We ran r2SCAN molecular dynamics on one impact of a neutral 25 eV Ar atom on Cu(111) with 9.1 nm⁻² of Cl added to the clean surface (θ = 0°, impact point 0.1 Å from the uppermost Cu atom, impact parameters 1.83 Å and 1.97 Å to two Cl atoms at +1.6 Å and +1.6 Å relative to the top, Ts = 0 K) (remark: one trajectory, not a mean) and found that its largest recoil energy imparted to any one copper atom of the target is 7.75 eV and its largest recoil energy imparted to any one chlorine atom of the target is 4.00 eV.